Formula & Symmetry & System & Method & Remark & Result \\
\hline
L21 CrCo$_{2}$Ga & - & - & LDA & - & near-Fermi-level density of states (DOS, window half-width ≈ 0.4 eV) 1.073 states/eV per atom; spin polarisation in the vicinity of the Fermi level 72.66 %; largest local magnetic moment (spin contribution) 1.468 μB \\
Cr2AlC & R3m & - & PBEsol+DMFT & - & largest screened d-shell local moment in the paramagnetic phase 0.356 μB; highest instantaneous on-site magnetic moment of the d electrons 1.925 μB; quasiparticle mass renormalization 1.336 \\
Ag$_{5}$Cu$_{4}$ & I4/mmm & point defect Ni$_\text{Cu}$ (8-fold site), 12.5% Ni-doped & r²SCAN+rVV10 & - & near-Fermi-level density of states (DOS, window half-width ≈ 0.4 eV) 0.320 states/eV per atom \\
(0 0 1)-oriented TaPt surface & Pmma & 5.0-Å-thick slab & rev-vdW-DF2 & - & near-Fermi-level density of states (DOS, window half-width ≈ 0.2 eV) 0.962 states/eV per atom \\
ordered SrCaSi$_{0.25}$Ge$_{0.75}$ & I4mm & - & optPBE-vdW & - & calculated E$_{gap}$ 0.35 eV \\
Cu3Au-type Ni$_{3}$Sn & - & point defect Ag$_\text{Sn}$, 1 out of 8 & r2SCAN & - & near-Fermi-level density of states (DOS, window half-width ≈ 0.4 eV) 0.986 states/eV per atom \\
Sc6CuTe2 & P-62m & - & rMS-RPBEl & - & near-Fermi-level density of states (DOS, window half-width ≈ 0.4 eV) 1.040 states/eV per atom \\
(0 0 1)-oriented Rh$_{3}$Ni$_{2}$CuAl$_{6}$ surface & C2/m & 6.2-Å-thick slab & r2SCAN & doubtful & near-Fermi-level density of states (DOS, window half-width ≈ 0.2 eV) 0.433 states/eV per atom \\
AlCl3 & R-3 & - & RS-DDH & - & calculated maximum gap around the Fermi energy 8.346 eV; calculated HOMO-LUMO gap 8.346 eV \\
NbSe$_{5}$ & - & point defect Br$_\text{Se}$ (next to 1 Nb and 2 Se) in a sheet, 1 out of 30 & HSEsol & - & workfunction 4.32 eV \\
(10$\bar{1}$0)-oriented Cu$_{7}$Zn$_{2}$ surface & P$\bar{6}$2m & 18.0-Å-thick slab & LDA & doubtful & near-Fermi-level density of states (DOS, window half-width ≈ 0.2 eV) 0.368 states/eV per atom \\
Ta$_{10}$CoIr & C2/m & - & PBEsol & doubtful: it relaxed to a cell whose proportions differ from the given one's by over 8% & net spin moment 0.05 Bohr magnetons per atom \\
(0 1 0)-oriented ordered In$_{0.5}$Ga$_{0.5}$As surface & Pmc2$_{1}$ & 14.4-Å-thick slab & LDA & - & ionization energy 4.96 eV \\
Pd7Au6Sn3 & P4/mmm & neutral Sn-on-Au antisite (site 3 of 3), 32-atom cell & HISS & - & near-Fermi-level density of states (DOS, window half-width ≈ 0.4 eV) 0.256 states/eV per atom \\
BeZn$_{4}$Te$_{5}$ & R3m & point defect Li$_\text{Zn}$ (site 3 of 4), 1 out of 16 & HSE06 & doubtful: it includes the strain energy of another functional's geometry & substitution energy 0.43 eV \\
Heusler Co2MnGa & Fm-3m & Au substituting for Mn, 1 in 8 & PBEsol & - & near-Fermi-level density of states (DOS, window half-width ≈ 0.4 eV) 0.697 states/eV per atom; spin polarisation in the vicinity of the Fermi level 36.80 %; largest local magnetic moment (spin contribution) 2.749 μB \\
rock-salt indium monophosphide & Fm$\bar{3}$m & point defect W$_\text{In}$, 1 out of 16 & rVV10 & doubtful: it includes the strain energy of another functional's geometry & substitution energy 0.14 eV \\
Rh$_{2}$In$_{2}$Sn & P4/mbm & - & MACE-MPA-0 (machine-learned potential) & - & elastic constant C$_{44}$ 47.04 GPa; Poisson's ratio (Voigt–Reuss–Hill average) 0.432; v$_{L}$ (polycrystal) 3.636 km s⁻¹; speed of sound (shear waves, polycrystal) 1.260 km s⁻¹; elastic Debye temperature θ$_{D}$ 159.1 K \\
(11$\bar{2}$0)-oriented ordered Cd$_{0.4}$Zn$_{0.6}$S$_{0.6}$Se$_{0.4}$ surface & R3m & 4.0-Å-thick slab & HSE06 & - & electron affinity χ 3.30 eV \\
MgMnAu$_{14}$ & P4/mmm & point defect O$_\text{i}^{0}$, 32-atom host supercell & HSEsol & doubtful: the result may have an error that comes from the set-up or the analysis & largest local magnetic moment (spin contribution) 4.518 μB \\
Po6Bi4As2Se3 & C2/m & - & PET-MAD-S 1.6+D3(BJ) (machine-learned potential) & - & incompressibility 20 GPa \\
(1 1 0)-oriented TiMnIrSn surface & F$\bar{4}$3m & 8.7-Å-thick slab & r²SCAN+rVV10 & doubtful & largest local magnetic moment (spin contribution) 4.241 μB \\
(0 1 0)-oriented ordered Cs$_{0.2}$Rb$_{0.8}$F surface & C2/m & 6.0-Å-thick slab & HSE06 & - & ionization energy 6.37 eV \\
(0 1 0)-oriented YIr$_{2}$B$_{2}$ surface & Fddd & 4.6-Å-thick slab & HSE12 & - & workfunction 4.57 eV \\
Ruddlesden-Popper Ba2ZrO4 & I4/mmm & W substituting for Zr, 1 in 5 & MS0 & doubtful: differences from other cells or methods may come from unequal k-meshes, smearings or other settings & largest local magnetic moment (spin contribution) 1.283 μB \\
Mo$_{2}$VReTe$_{8}$ & Imm2 & - & HSE06 & - & calculated maximum gap around the Fermi energy 0.901 eV; calculated HOMO-LUMO gap 0.901 eV \\
InGaSe2 & Pmma & Cd substituting for In, 1 in 8 & PBEsol+D3(BJ) & doubtful: the moment doesn't fit the electron count, so bands are partly filled on this k-mesh & calculated maximum gap around the Fermi energy 0.224 eV; calculated HOMO-LUMO gap 0.000 eV \\
CoPtCu$_{2}$ & I4/mmm & - & PBEsol & - & near-Fermi-level density of states (DOS, window half-width ≈ 0.2 eV) 1.382 states/eV per atom; average electron speed at the Fermi level 2.266 10⁵ m/s; spin polarisation in the vicinity of the Fermi level -75.24 %; largest local magnetic moment (spin contribution) 1.705 μB \\
Sc2GeSe & R-3m & (10-10) surface, 4.4 Å film & PBEsol & - & surface energy 1.16 J m⁻² \\
In3Ga3S2Te4 & Cm & sheet, 1 layer & rVV10 & - & CBM effective mass 0.29 m₀ \\
discandium carbide (Sc$_{2}$C) & P$\bar{3}$m1 & point defect Ca$_\text{Sc}$, 1 out of 18 & optB86b-vdW & - & near-Fermi-level density of states (DOS, window half-width ≈ 0.4 eV) 0.821 states/eV per atom \\
ScBr3 & - & sheet & r2SCAN & - & electron affinity χ 4.12 eV \\